{"compound": "magnesium zinc telluride MgZnTe2", "space_group": "P3m1", "method": "DFT-LDA", "mean atomic volume [Å³/atom]": 29}